compound	symmetry	case	method	remark	result
clean wurtzite ZnO(10-10)	-	ordered monolayer of the sulfonic acid C10H5F17O3S (R-SO3H → RSO3* + H*, R = 1H,1H,2H,2H-perfluorodecyl, H* on a surface anion), 1-molecule cell, 1.99 molecules/nm²	rev-vdW-DF2	this kind of calculation missed its lab check; such tilts were far too large	tail-group tilt (from surface normal) 58 degrees
tetragonal germanium oxide	-	point defect Au_{i}, optimal growth conditions for doping, Au at 0 eV on a chemical-potential scale where the pure element is 0	r²SCAN with HSE06 band edges + a hydrogenic model with r²SCAN's band mass	a lower state may be missing; not converged with the cell's size; not checked against measurements	defect formation energy of the 0 charge state for EF at the valence band edge 9.97 eV
cleavage of the In–N bond by HCl in water for the InCl2(H2O)-NHIn(OH)2(H2O) cluster model of InN	-	microsolvated by 3 additional H2O, c(preassociated etchant) = 1 mol/L, entering ligand first adds to the metal center	LC-ωPBE-D3(BJ)/SMD//B3LYP-D4	this method missed its lab check; includes the metal's uptake of water; the metal may hold too few waters; forms with a further bridge, which can be much lower, were left out	Gibbs energy change ΔG for forming the prereaction complex from the separated reactants at 25 °C -62.4 kJ/mol; Gibbs energy of activation Δ‡G for TS1 measured from the isolated reactants (formation of the In-Cl bond, 25 °C) -43.9 kJ/mol; Gibbs free energy change from the separated reactants to the bond-intact intermediate bearing a new non-water ligand on the metal center at 25 °C -68.9 kJ/mol; G_rel of the second TS (In–N bond rupture with 2 H transfers, 25 °C, isolated reactants = 0) -1.6 kJ/mol; G_rel of the product complex (25 °C, reference: infinitely separated reactants) -85.8 kJ/mol
clean (111) surface of Cu2O	-	C atom (in C3H9Si; bonded to 3 H and Si, and to Cu of the surface) of reacted SiMe3Cl (split into C3H9Si (on Cu and O) and Cl (on Cu)), adsorbate coverage of 0.81 per nm²	r²SCAN+rVV10	another termination may be more stable; the surface is metastable, as it has a lower form; includes a rearrangement of the slab; other products may be lower	distance from C to its nearest bonded H neighbour 1.09 angstrom; largest bonded C–H distance 1.11 angstrom; bonded C–Si distance 1.88 angstrom; r(C_ads–Cu_surf) 2.31 angstrom; vertical offset Δz from the highest non-H atom of the pre-adsorption surface 1.5 angstrom
Pt	Fm-3m	solute Fe on the (111) surface, unreconstructed, with the B step (close-packed, with a triangular microfacet), on the vicinal (332) surface with terraces 12.8 Å wide, one Fe per 8.3 Å of step, with Fe attached to the step as an adatom	PBEsol	-	Δz above the unrelaxed step-edge atoms -0.27 angstrom; in-plane offset Δx from the unrelaxed step edge in the step-down direction 2.12 angstrom; minimum Fe-Pt distance 2.42 angstrom
CaF2	Fm-3m	La on Ca's site next to O on F's site, charge 0, C3v symmetry, atom: the defect's O, with 1 La, 3 Ca and 6 F as neighbours	r2SCAN	-	maximum eigenvalue of the atom's 3×3 on-site Hessian block (all other atoms frozen) 14.9 eV/Å²; on-site force constant along the intermediate principal axis (all other atoms fixed) 8.22 eV/Å²; self-force constant along the softest principal axis with the rest of the lattice frozen 8.21 eV/Å²
reaction Ti(N(CH3)2)2Cl2* → Ti(CH3NCH2)(N(CH3)2)Cl2* + H* on Al-terminated Al3Ti(110) precovered with 17.1 Al per nm²	-	cell cross-section 1.4 nm^2	rev-vdW-DF2	-	stretched C-H bond length in the TS geometry (bond breaking) 1.59 angstrom; rigid-slab imaginary frequency at the first-order saddle point, given as a positive number 944 cm-1; q_Bader(ads) at the TS -1.15 e; E_ZPE(TS) − E_ZPE(IS) -0.18 eV
vacancy-compensated Gd-doped Pca2₁ Hf0.5Zr0.5O2, Gd on 12.5% of cation sites and vacancies on 3.12% of O sites	-	0% biaxially strained (111) film, disorder represented by a single Hf14Zr14Gd4O62 SQS, concerted polarization flip along the tetragonal pathway	r²SCAN+rVV10	not checked against measurements; the tetragonal structure is distorted; the reversed state isn't stable	Eb to reach the tetragonal phase 21.3 meV per formula unit
interstitial O near a-SiO2 on a-InGaZnO4, model 2	-	6.3 Å into the amorphous InGaZnO4 from interface 2, bonded to 1 Ga + 1 In + 1 Zn at charge +2, bonded to 1 Ga + 1 In + 1 Zn at charge -2	HISS	one site in one model; the defect moves or rebonds away from this site; the same calculation in HSE06 missed its lab check	spacing of the (q/q−1) and (q+1/q) charge transition levels, U_eff = ε(q/q−1) − ε(q+1/q), at q = +1 0.33 eV
sapphire (aluminium oxide)	-	nearest-neighbor La_{Al}–O_{i} pair, charge 0, C1 symmetry, local vibrational mode: the 2nd highest of 2, mainly a stretch of Al-O	r2SCAN	its lab check passed, but had no case like this; may lie within the host's longitudinal optical band	harmonic ¹⁶O → ¹⁸O isotope shift for the defect O atom -6.3 cm-1
gaseous MnCp(CO)2(NH3)	-	name: amminedicarbonyl(cyclopentadienyl)manganese	binary-encounter-Bethe (BEB) theory on Hartree-Fock orbitals with an ωB97M-V threshold	not checked against measurements	total EI cross section (50 eV) 20.4 Å²; total EI cross section (70 eV) 22.4 Å²; total EI cross section (100 eV) 22.5 Å²; total EI cross section (200 eV) 18.9 Å²; total EI cross section (500 eV) 11.7 Å²; total EI cross section (1000 eV) 7.23 Å²
TaN	P-62m	I migration by the interstitial mechanism, at rest I takes a site of N and pushes that atom out	r²SCAN+rVV10 on rescaled r²SCAN geometries	not checked against measurements; the small cell strains the interstitial, raising its energy; the small cell strains the saddle, raising its energy; a lower path may have been missed	activation energy for migration along [001] neglecting zero-point energy 3.95 eV; energy barrier for [001] diffusion with zero-point vibrational energy from r2SCAN 3.94 eV